crystal  system  functional  remark  result
oxidation reaction between H₂O₂(aq) and the silicon-carbon bond of Si(OSiH₃)₂(OH)-CH₃ (cluster representation of a low-permittivity organosilicate)  3 further explicit waters, etchant at 1 mol/L, multistep oxidation  ωB97M-V/C-PCM//B3LYP-D4  this method missed its lab check; in ωB97M-V/SMD it lies below a neighboring minimum, so is no barrier from that side  Gibbs activation energy ΔG‡ of TS1 measured from the separate reactants (2 H transfers with formation of the Si-O bond, 25 °C) 101.1 kJ mol⁻¹
the aqueous cleavage of the Ge-O bond of Ge(OH)-OGeOH (a cluster model of GeO) by HF  3 further explicit waters, etchant at 1 mol/L, associative path  ωB97M-V/C-PCM//B3LYP-D4  this method missed its lab check; no saddle was found, so a constrained structure stands in for it  Gibbs activation energy ΔG‡ of TS1 measured from the separate reactants (2 H transfers with formation of the Ge-F bond, 25 °C) 28.3 kJ mol⁻¹; Gibbs energy of the fourth transition state relative to the separated reactants (Ge-O forms and Ge-O breaks, 25 °C) -10.2 kJ/mol
the aqueous cleavage of the Si-O bond of Si(CH3)(OH)2-OSiH3 (a cluster model of a low-k organosilicate) by water (helped by F⁻)  3 further explicit waters, etchant at 1 mol/L, associative path  PBE0-D3(BJ)/SMD//B3LYP-D4  this method missed its lab check; no saddle was found, so a constrained structure stands in for it; in ωB97M-V/SMD it lies below a neighboring minimum, so is no barrier from that side  G_rel of the Si–O bond-forming, H-transfer transition state TS1 (25 °C, zero at separated reactants) 79.1 kJ mol⁻¹
F⁻-mediated scission of the Si-Si σ bond in SiH₃-SiH₃ in water (cluster model of silicon)  1 further explicit water, etchant at 1 mol/L, associative path  DLPNO-CCSD(T)/CBS//B3LYP-D4 plus ωB97M-V/SMD solvation  this method missed its lab check; in ωB97M-V/SMD it lies below a neighboring minimum, so is no barrier from that side; with so few waters the separated reactants lie too high, so the etchant seems too reactive  relative Gibbs energy of TS1 (Si-F formation, 25 °C, separated reactants taken as zero) 24.4 kJ mol⁻¹